DFT results

Compound	Space group	Case	Method	Remark	Mean electron effective mass [electron masses]
Ga6AlSb7	Imm2, #44	at 1.5 GPa	LAK	-	0.03
Pb2SnZrO6	P4/mmm, #123	-	GGA-PBEsol	-	0.28
SnGe3Si2N8	Pm, #6	+2% biaxial strain in the (001) plane	GGA-PBEsol	-	0.29
ordered MoS0.5Se1.5	P3m1, #156	+1.5% shear strain between [1-100] and [11-20]	PBE+D3(BJ)	doubtful	0.55